First-principles data

OH-terminated amorphous HfO₂ (6.7 OH nm⁻²), reaction O-H* + Hf(NMe2)4 → O-Hf(NMe2)3* + HNMe2 (Hf(NMe2)4 = tetrakis(dimethylamido)hafnium) at a full inhibitor layer of dichlorodimethylsilane (bound by SiMe2Cl2 + H* → SiC2H6Cl* + HCl; 3.3 per nm²), supercell area of 1.19 nm² | ωB97M-V//r2SCAN+rVV10 (remark: not checked against measurements; one patch of a glass that a learned potential made) | transition-state energy relative to the separated reactants 1.91 eV | activation energy E_a referenced to the adsorbed state 2.83 eV | change in transition-state energy due to the inhibitor (inhibited − uninhibited, most favorable site on each) 4.04 eV